Simulation summary

Formula; Space group; System; Method; Remark; N_unpaired (q = +1); N_unpaired (q = 0); Local magnetic moment on the Li atom in charge state 0, within its PAW sphere [Bohr magnetons]
monoclinic Al7BN8; Cm; Li interstitial, an ordered alloy; r²SCAN; a lower state may be missing; 0.0; 1; 0.02